formula  space group  theory  shear modulus [GPa]  Young's modulus [GPa]
PbTlKO2  C2/m  r2SCAN+rVV10  17.2  44.1
ReTa3S6  P6322  r2SCAN meta-GGA  76  190
hafnium germanate  I41/a  r2SCAN meta-GGA  104  272
Pd2GdSi  Pnma  DFT (PBE)  44.8  120
trivanadium heptaoxide  P21/m  r2SCAN+rVV10  36  88
Ni2As  P-62m  r2SCAN meta-GGA  25  73
LiBeSbO4  Imma  r2SCAN meta-GGA  99.9  242
AlB2-type TiU2  -  r2SCAN meta-GGA  138  311